DFT-r2SCAN predicts that KAcSeTe [No. 160] has a hole effective mass (harmonic mean over directions) of 0.620 m_0. r2SCAN+D4 predicts that BaAgInP<sub>2</sub> (barium silver indium phosphide) [No. 12] has a hole effective mass (harmonic mean over directions) of 0.561 m_0. r2SCAN+rVV10 predicts that Ge2ZnO2BrCl [P-1] (remark: doubtful: two programs disagree under rev-vdW-DF2) has a hole effective mass (harmonic mean over directions) of 1.238 m_0. r2SCAN+D3(BJ) gives a two-dimensional (2D) nanosheet of YSI [No. 59] (2-layer stack) a hole effective mass (harmonic mean over directions) of 0.457 m_0. DFT-r2SCAN predicts that KRb3Te2Br8I4 [Pm] has a hole effective mass (harmonic mean over directions) of 1.199 m_0 and an energy of mixing ΔE<sub>mix</sub> (reference states: K<sub>2</sub>TeBr<sub>4</sub>I<sub>2</sub> and Rb<sub>2</sub>TeBr<sub>4</sub>I<sub>2</sub>, both in space group C2/m) of 1.057 meV atom⁻¹. DFT-r2SCAN predicts that ordered CaMgSi<sub>0.5</sub>Ge<sub>0.5</sub> [No. 74] (remark: doubtful: the gap is so narrow that the bands may be inverted) has a hole effective mass (harmonic mean over directions) of 0.209 m_0. rev-vdW-DF2 gives NbTeI<sub>3</sub> [No. 13] a hole effective mass (harmonic mean over directions) of 1.134 m_0. r2SCAN+SOC predicts that ordered MgPbSe<sub>1.5</sub>Te<sub>0.5</sub> [No. 1] has a hole effective mass (harmonic mean over directions) of 0.310 m_0. N12 gives ordered Mg<sub>0.2</sub>Zn<sub>0.1</sub>Hg<sub>0.7</sub>S<sub>0.6</sub>Se<sub>0.4</sub> [No. 5] a hole effective mass (harmonic mean over directions) of 0.128 m_0. DFT-PBEsol predicts that Cs2LiIrBr6 [P-3m1] (remark: doubtful) has a hole effective mass (harmonic mean over directions) of 2.103 m_0. MS2 gives SnPb<sub>2</sub>TeO<sub>4</sub>Br<sub>2</sub> [No. 38] a hole effective mass (harmonic mean over directions) of 1.246 m_0. mBJ gives ordered CuGaTe<sub>0.5</sub>S<sub>1.5</sub> [No. 5] a hole effective mass (harmonic mean over directions) of 0.568 m_0.